Simulation summary

revTPSS gives Pb₃Hg₂Te₅ (C2/m) (remark: doubtful: it includes the strain energy of another functional's geometry) a ΔHf of -0.2 eV atom⁻¹.

PET-OMAD-S (machine-learned potential) gives magnesium cobaltite (Pmmn) (under biaxial strain of -3.6% in the (100) plane) an E_strain of 28.22 meV per atom and a half-trace of the in-plane stress tensor (compression negative) of -13.76 GPa.

LAK predicts that Li2TaNbO6 (R3) (+0.8% biaxial strain in the (0001) plane) (remark: doubtful) has an electron band mass of 1.77 m0.

DFT-LDA predicts that NbMo₂WS₈ (P-6m2) (remark: doubtful) has an average DOS within approximately ±0.4 eV of the Fermi level of 0.188 states/eV per atom.

PET-MAD-S 1.6 (machine-learned potential) predicts that ScAl₂BAs₄ (P3m1) has a cell volume per atom of 22 Å³ per atom.

rev-vdW-DF2 gives GaAlBP₃ (Cm) a ΔHf of -0.1 eV atom⁻¹.

GGA-PBEsol predicts that BaSnHf₂O₆ (P4/mmm) (remark: without LO-TO splitting) has a highest-frequency Γ mode without LO–TO splitting of 771 cm^-1.

MACE-MPA-0 (machine-learned potential) predicts that SnGe (Imm2) (-1% uniaxial strain along [010]) has an E_strain of 0.429 meV per atom and a uniaxial stress (+ tensile, − compressive) of -0.479 GPa.

GGA-PBEsol predicts that cubic lead zirconate (Pm-3m) (remark: doubtful) has a directional harmonic mean hole mass ⟨1/mh*⟩⁻¹ of 0.452 m0.

MACE-MPA-0 (machine-learned potential) gives Pd₂GeSi (P2₁/m) a Hill shear modulus of 49.85 GPa, an isotropic Young's modulus in the Voigt–Reuss–Hill (VRH) scheme of 132.0 GPa, a νH of 0.324, a polycrystalline longitudinal elastic wave velocity vl of 4.784 km/s, a transverse wave speed cT in a polycrystalline solid of 2.439 km/s and an elastic Debye temperature θD of 326.1 K.

GGA-PBEsol gives HfTiC2 (P4/mmm) an average DOS within approximately ±0.2 eV of the Fermi level of 0.149 states/eV per atom and an average electron speed at the Fermi level of 5.168 10⁵ m/s.

GGA-PBE predicts that Mn₅FeSn₂ (Amm2) (+2.4% biaxial strain in (010), no Poisson relaxation) has an average DOS within approximately ±0.2 eV of the Fermi level of 0.923 states/eV per atom, a spin polarization around the Fermi energy of 8.76 %, a largest single-site spin moment (m_max) of 1.952 Bohr magnetons, an E_strain of 16.17 meV per atom and a half-trace of the in-plane stress tensor (compression negative) of 7.364 GPa.